[r²SCAN+rVV10] freestanding (100)-oriented monoclinic ZrO₂ (P21/c) thin film with a thickness of 2 cation layers, clean slab (remark: not checked against measurements): surface stress along the 5.23 Å cell edge (tensile positive) = 0.03 N/m, surface stress component perpendicular to the 5.23 Å axis (positive in tension) = -1.16 N/m, absolute in-plane shear surface stress parallel to the 5.23 Å cell edge = 0.00 N/m